1. SrMg4Ga2 [Cmmm], (1 0 0) facet, 9.0 Å slab: PBEsol surface energy γ 0.89 J m-2